V4GaSi [#123] | PBEsol (remark: doubtful: two programs disagree under PBEsol) | k at 589 nm 3.271
SnSO [#198] | M05-2X (remark: doubtful) | k at 589 nm 0.000
InAlGa3Sb5 [Cm] | GW (G₀W₀@r2SCAN) (remark: doubtful) | k at 589 nm 0.477